{"formula": "gas-phase ion-pair formation e⁻ + Sn(OtBu)4 → Sn(OtBu)3⁻ + OtBu⁺ (rearranged) + e⁻", "xc": "r2SCAN-D4//ωB97X-D3(BJ)", "remark": "not checked against measurements", "reaction threshold energy from thermochemistry at 0 K [eV]": 6.17}
{"formula": "gas-phase ion-pair dissociation e⁻ + PbO2 → PbO⁺ + O⁻ + e⁻", "xc": "PBE0-D3(BJ)//ωB97X-D3(BJ)", "remark": "not checked against measurements", "reaction threshold energy from thermochemistry at 0 K [eV]": 9.25}